Crystal & Symmetry & System & Theory & Result \\
\hline
Cu$_3$PO$_4$ & C2/c, no. 15 & $\mathrm{H_{i}}$ & r²SCAN, against HSE06's band edges & donor energy level below the bottom of the conduction band 1.90 eV; acceptor level of interstitial hydrogen above the valence-band maximum 1.75 eV; deepest defect transition level, from the nearer of the VBM and CBM 0.58 eV \\
Rb$_4$PbU$_3$O$_{12}$ & Im$\bar{3}$m, no. 229 & $\mathrm{N_{O}}$ & r²SCAN, against HSE06's band edges & donor energy level below the bottom of the conduction band 2.13 eV; E$_A$ − E$_V$ of the dopant 1.36 eV; deepest defect transition level, from the nearer of the VBM and CBM 1.36 eV \\
AlH3 & Fd-3m & Mg on Al's site & r²SCAN, against HSE06's band edges & donor energy level below the bottom of the conduction band 2.60 eV; acceptor level position above E$_v$ 1.71 eV; deepest defect transition level, from the nearer of the VBM and CBM 1.71 eV \\
Cs3Tl2Cl9 & P-3m1 & interstitial H & a hydrogen-like model (on r²SCAN+rVV10's band mass) & donor energy level below the bottom of the conduction band 0.00 eV; deepest defect transition level, from the nearer of the VBM and CBM 0.00 eV \\
fluorite ThO$_2$ & - & $\mathrm{Y_{Th}}$ & r²SCAN, against HSE06's band edges & donor energy level below the bottom of the conduction band 5.30 eV; acceptor level position above E$_v$ 0.82 eV; deepest defect transition level, from the nearer of the VBM and CBM 0.82 eV \\
Rb2PdS2 & Immm & P on S's site & r²SCAN+rVV10, against HSE06's band edges & donor energy level below the bottom of the conduction band 1.93 eV; height of the impurity acceptor level above the valence-band edge 1.63 eV; deepest defect transition level, from the nearer of the VBM and CBM 0.65 eV \\
CsCl-type TlI & Pm-3m & Te on I's site & r²SCAN+rVV10, against HSE06's band edges & donor energy level below the bottom of the conduction band 1.38 eV; height of the impurity acceptor level above the valence-band edge 0.83 eV; deepest defect transition level, from the nearer of the VBM and CBM 0.83 eV \\
Sr8PN3I4 & R-3m & Te on I's site & r²SCAN, against HSE06's band edges & donor energy level below the bottom of the conduction band 1.79 eV; acceptor level position above E$_v$ 0.79 eV; deepest defect transition level, from the nearer of the VBM and CBM 0.79 eV \\
sulvanite-type Cu$_3$TaTe$_4$ & - & $\mathrm{H_{i}}$ & r²SCAN, against HSE06's band edges & donor energy level below the bottom of the conduction band 1.18 eV; acceptor level of interstitial hydrogen above the valence-band maximum 0.98 eV; deepest defect transition level, from the nearer of the VBM and CBM 0.80 eV \\
NaTaO$_2$ & P6$_3$/mmc, no. 194 & $\mathrm{H_{i}}$ & r²SCAN, against HSE06's band edges & donor energy level below the bottom of the conduction band 0.94 eV; acceptor level of interstitial hydrogen above the valence-band maximum 1.42 eV; deepest defect transition level, from the nearer of the VBM and CBM 0.94 eV \\
ThSnTe$_3$ & Pnma, no. 62 & $\mathrm{In_{Sn}}$ & r²SCAN+rVV10, against HSE06's band edges & donor energy level below the bottom of the conduction band 1.23 eV; acceptor level position above E$_v$ 0.52 eV; deepest defect transition level, from the nearer of the VBM and CBM 0.52 eV \\
BaMg$_2$Sb$_2$ & Pnma, no. 62 & $\mathrm{H_{i}}$ & r²SCAN+rVV10, against HSE06's band edges & donor energy level below the bottom of the conduction band 0.84 eV; acceptor level of interstitial hydrogen above the valence-band maximum 0.45 eV; deepest defect transition level, from the nearer of the VBM and CBM 0.45 eV \\
KYTe$_2$ & R$\bar{3}$m, no. 166 & $\mathrm{Sb_{Te}}$ & r²SCAN+rVV10, against HSE06's band edges & donor energy level below the bottom of the conduction band 1.97 eV; height of the impurity acceptor level above the valence-band edge 0.69 eV; deepest defect transition level, from the nearer of the VBM and CBM 0.69 eV \\
AgCu$_2$I$_3$ & Imm2, no. 44 & $\mathrm{H_{i}}$ & r²SCAN+rVV10, against HSE06's band edges & donor energy level below the bottom of the conduction band 2.06 eV; acceptor level of interstitial hydrogen above the valence-band maximum 1.09 eV; deepest defect transition level, from the nearer of the VBM and CBM 1.09 eV \\
Cs3OCl & Pnma & N on O's site & r²SCAN+rVV10, against HSE06's band edges & donor energy level below the bottom of the conduction band 1.81 eV; height of the impurity acceptor level above the valence-band edge 2.68 eV \\
NaLaTe$_2$ & R$\bar{3}$m, no. 166 & $\mathrm{H_{i}}$ & r²SCAN, against HSE06's band edges & donor energy level below the bottom of the conduction band 1.12 eV; acceptor level position above E$_v$ 0.96 eV; deepest defect transition level, from the nearer of the VBM and CBM 0.96 eV \\
NaBaP$_7$ & P2$_1$/m, no. 11 & $\mathrm{H_{i}}$ & r²SCAN+rVV10, against HSE06's band edges & donor energy level below the bottom of the conduction band 1.45 eV; acceptor level of interstitial hydrogen above the valence-band maximum 1.25 eV; deepest defect transition level, from the nearer of the VBM and CBM 1.08 eV \\
Al$_3$As$_2$P & Cmc2$_1$, no. 36 & $\mathrm{H_{i}}$ & r²SCAN, against HSE06's band edges & donor energy level below the bottom of the conduction band 1.53 eV; acceptor level of interstitial hydrogen above the valence-band maximum 0.96 eV; deepest defect transition level, from the nearer of the VBM and CBM 0.96 eV \\
BaPTe$_3$ & P2$_1$/c, no. 14 & $\mathrm{H_{i}}$ & r²SCAN+rVV10, against HSE06's band edges & donor energy level below the bottom of the conduction band 0.91 eV; acceptor level of interstitial hydrogen above the valence-band maximum 0.88 eV; deepest defect transition level, from the nearer of the VBM and CBM 0.88 eV \\
Al$_2$TeS$_2$ & Cmc2$_1$, no. 36 & $\mathrm{P_{S}}$ & r²SCAN+rVV10, against HSE06's band edges & donor energy level below the bottom of the conduction band 3.09 eV; height of the impurity acceptor level above the valence-band edge 0.89 eV; deepest defect transition level, from the nearer of the VBM and CBM 0.89 eV \\
Be2SiS4 & I-4 & P on S's site & r²SCAN, against HSE06's band edges & donor energy level below the bottom of the conduction band 2.23 eV; height of the impurity acceptor level above the valence-band edge 2.08 eV; deepest defect transition level, from the nearer of the VBM and CBM 1.46 eV \\
AlSbO$_4$ & P$\bar{4}$2$_1$m, no. 113 & $\mathrm{Be_{Al}}$ & r²SCAN, against HSE06's band edges & donor energy level below the bottom of the conduction band 3.66 eV; height of the impurity acceptor level above the valence-band edge 1.25 eV; deepest defect transition level, from the nearer of the VBM and CBM 1.25 eV \\
K2Se2S & Cmc21 & interstitial H & r²SCAN+rVV10, against HSE06's band edges & donor energy level below the bottom of the conduction band 1.32 eV; acceptor level of interstitial hydrogen above the valence-band maximum 1.03 eV; deepest defect transition level, from the nearer of the VBM and CBM 0.77 eV \\
ZrRhSb & F$\bar{4}$3m, no. 216 & $\mathrm{H_{i}}$ & r²SCAN+rVV10, against HSE06's band edges & donor energy level below the bottom of the conduction band 0.55 eV; acceptor level position above E$_v$ 1.00 eV; deepest defect transition level, from the nearer of the VBM and CBM 0.55 eV \\